AM05 gives orthorhombic Al4CuNiRh2 in No. 38 (lattice parameters set to Co2NiCuAl4 values) a DOS within ~0.2 eV of EF of 0.358 states/eV per atom.